Task: estimate the r2SCAN+rVV10, at 0 K, by one route result for Be4OF6 [P63mc].
Answer: spontaneous polarization Ps 64.1 μC/cm²

Task: estimate the r2SCAN, at 0 K, by one route result for wurtzite lithium fluoride.
Answer: spontaneous polarization Ps 43.2 μC/cm²

Task: estimate the r2SCAN, at 0 K, by one route result for KHF2 (potassium hydrogen difluoride) [No. 36].
Answer: spontaneous polarization Ps 20.5 μC/cm²